* NiRh2 (Immm): r²SCAN nickel 3d density of states at the Fermi energy per eV per nickel atom 1.07, rhodium 4d density of states at the Fermi energy per eV per rhodium atom 1.47
* Sm2EuBeO5 (P21/c): r²SCAN onset of opposite-spin states below the top of the valence band 3.66 eV, fully spin-polarised energy range at the bottom of the conduction band 0.26 eV
* HfCoIn (Cmcm, No. 63): r²SCAN wavelength at the reflectance minimum 400 nm, dip reflectivity R_dip 50 %
* Ba₃PN (P6₃/mmc, No. 194): r2SCAN+rVV10 nearest-neighbour Ba–N distance 2.63 angstrom, nearest-neighbour Ba–P distance 3.59 angstrom
* La₇Zn₃ (C2/m, No. 12): r²SCAN E_form -0.2 eV atom⁻¹
* VNi9Si2 (P4/mmm): r²SCAN cell volume per atom 11 Å^3/atom
* Sr₂RhPdN (P4/mmm, No. 123): r²SCAN DOS at the Fermi level 0.37 per eV per atom
* RhIr₂Zn₈ (Immm, No. 71): r²SCAN zz component of the Rh electric-field-gradient tensor in its principal axis system 3.17 ×10²¹ V/m², asymmetry parameter of the electric field gradient at Rh 0.78
* Nb₂PdSe₂S₄ (C2/m, No. 12): r2SCAN+rVV10 elastic constant C46 -2.3 GPa
* La₄C₂N₅ (C2/m, No. 12): r²SCAN avg. Bader vol. (La) 19.7 Å3, avg. Bader vol. (C) 6.9 Å3, avg. Bader vol. (N) 13.4 Å3
* C₁₅H₁₈ClNO (P1̄, No. 2): r2SCAN+rVV10 zz component of the O electric-field-gradient tensor in its principal axis system -23.4 ×10²¹ V/m², asymmetry parameter of the electric field gradient at O 0.84, magnitude of the O quadrupole coupling constant 14.5 MHz, maximum oxygen nuclear quadrupole resonance (NQR) frequency 3.93 MHz, zz component of the N electric-field-gradient tensor in its principal axis system -13.7 ×10²¹ V/m², asymmetry parameter of the electric field gradient at N 0.68
* Y₂FeC₂ (C2/m, No. 12): r²SCAN modulus of elasticity in shear 56.4 GPa, tensile modulus 142 GPa, lateral contraction ratio ν 0.26, ρ 5.34 g/cc, K 98.7 GPa, elastic anisotropy (universal index) 1.0
* ZrTiGe (P6̄2m, No. 189): r²SCAN nearest-neighbour Ti–Ge distance 2.57 angstrom, nearest-neighbour Zr–Ge distance 2.85 angstrom
* Na2Ga2GeSe6 (Fdd2): r2SCAN+rVV10 me* 0.36 m0
* Hf₄VIr₃ (I4/mmm, No. 139): r²SCAN plasma frequency 3.72 eV, Fermi velocity vF (rms) 3.82 ×10⁵ m/s, electrical resistivity times electron MFP 16.3 ×10⁻¹⁶ Ω m², smallest principal plasma frequency 2.67 eV, ωp,max 4.14 eV, electrical resistivity times electron mean free path (ρ·λ) for transport along the best axis 13.5 ×10⁻¹⁶ Ω m²
* Bi₂CoTiO₆ (P2₁/c, No. 14): HSE06 calculated lowest direct bandgap 3.17 eV, calculated band-gap energy (incl. SOC) 2.82 eV